DFT results

SnGe2 (I41/amd, no. 141), Sn-site Al (Al(Sn)), 1/10 substitution
functional: LDA
substitution energy: 0.04 eV

MoP2 (Cmc21, no. 36), Mo-site Al (Al(Mo)), 1/12 substitution
functional: r2SCAN+rVV10
substitution energy: 2.71 eV

Cu2ZnSnS4 (P-42c, no. 112), Sn-site In (In(Sn)), 1/4 substitution
functional: SCAN+rVV10
remark: doubtful: it includes the strain energy of another functional's geometry
substitution energy: -0.53 eV

MgLa3Al2 (P-3m1, no. 164), La-site Zr (Zr(La)) (next to 4 Al and 4 Mg), 1/18 substitution
functional: r2SCAN+SOC
substitution energy: 0.41 eV

Ba2LaNbO6 (C2/m), S substituting for O (5-fold site), 1 in 24
functional: BLYP
remark: doubtful: it includes the strain energy of another functional's geometry
substitution energy: 3.11 eV

Y5Co2Si (Fmmm, no. 69), Co-site Cu (Cu(Co)) (site 1 of 2), 1/8 substitution
functional: PBEsol
substitution energy: -0.10 eV

Ca2HfO4 (Pbam, no. 55), Hf-site Bi (Bi(Hf)), 1/4 substitution
functional: PET-OMat-S (machine-learned potential)
substitution energy: 7.91 eV

RuFeIr6 (P4/mmm, no. 123), Fe-site Os (Os(Fe)), 1/4 substitution
functional: r2SCAN
substitution energy: 0.17 eV

Ag3PO4 (R3c, no. 161), P-site Ge (Ge(P)), 1/8 substitution
functional: MACE-MPA-0 (machine-learned potential)
substitution energy: 3.11 eV

Ti2NbB4 (Immm, no. 71), Nb-site Sn (Sn(Nb)), 1/5 substitution
functional: optB88-vdW
remark: doubtful: it includes the strain energy of another functional's geometry
substitution energy: 6.24 eV

In3NP2 (I-4m2, no. 119), In-site Fe (Fe(In)) (next to 2 N and 2 P), 1/15 substitution
functional: SevenNet-0 (machine-learned potential)
substitution energy: 0.49 eV

Ga6NP3As2 (Pm, no. 6), Ga-site Zn (Zn(Ga)) (site 5 of 6), 1/12 substitution
functional: r2SCAN
substitution energy: 0.39 eV

MgNiP (P63/mmc, no. 194), P-site S (S(P)), 1/8 substitution
functional: rVV10
remark: doubtful: it includes the strain energy of another functional's geometry
substitution energy: -0.56 eV

2H beta-GaSe, Ga-site Ir (Ir(Ga)), 1/16 substitution
functional: LDA
remark: doubtful: it includes the strain energy of another functional's geometry
substitution energy: 2.54 eV

InGeGaTe3 (P3m1, no. 156), Ga-site Si (Si(Ga)), 1/4 substitution
functional: PET-OMAD-S (machine-learned potential)
substitution energy: 0.73 eV

orthorhombic MnAl6, Mn-site In (In(Mn)), 1/4 substitution
functional: HSE06
substitution energy: 1.99 eV

YRu3AlSn (P-6m2, no. 187), Al-site Ga (Ga(Al)), 1/6 substitution
functional: HSE06
remark: doubtful: it includes the strain energy of another functional's geometry
substitution energy: 0.27 eV

Y2PdGa7 (P-4m2), Al substituting for Ga (site 2 of 5), 1 in 28
functional: MACE-MPA-0 (machine-learned potential)
substitution energy: -0.05 eV

AgHg2AlSe4 (I-42m, no. 121), Hg-site In (In(Hg)), 1/8 substitution
functional: r2SCAN
substitution energy: -0.32 eV

A15 Nb3Ir, Ir-site Li (Li(Ir)), 1/8 substitution
functional: PBEsol
substitution energy: 3.29 eV

Ca3Cu8Ga3 (P-1, no. 2), Ca-site Sc (Sc(Ca)) (15-fold site), 1/6 substitution
functional: HSE06
substitution energy: -0.56 eV

V3Cu2 (I4/mmm, no. 139), Cu-site Zn (Zn(Cu)), 1/10 substitution
functional: PET-OMat-S (machine-learned potential)
substitution energy: -0.13 eV

HP2-SiS2, Si-site Ru (Ru(Si)) (site 1 of 3), 1/12 substitution
functional: PET-OMat-S (machine-learned potential)
substitution energy: 2.55 eV

Ni3In2Se2 (R-3m), Te substituting for Se, 1 in 8
functional: optB86b-vdW
remark: doubtful: it includes the strain energy of another functional's geometry
substitution energy: 0.73 eV